Simulation summary

rhombohedral TiCoAl$_2$ (No. 160)
functional: EAM (force field)
remark: doubtful: it relaxed to a cell whose proportions differ from the given one's by over 8%
shear modulus (Hill average): 38.14 GPa
Young's modulus (Hill average): 100.4 GPa
elastic constant C11: 159.9 GPa
elastic constant C12: 73.02 GPa
elastic constant C13: 53.00 GPa
elastic constant C33: 144.2 GPa

monoclinic ZrNbNO$_3$ (No. 4), (100) face, 10.0 Å film
functional: HISS
ionization energy: 8.44 eV

CaSn$_2$, (10$\bar{1}$0)-oriented slab, about 12 Å thick, with Pb for the outermost Sn
functional: LDA
remark: doubtful
work function: 4.33 eV

triclinic NaGa$_5$S$_9$ (No. 1), middle pair
functional: PBEsol
interaction energy of the pair (negative for attraction): 0.290 eV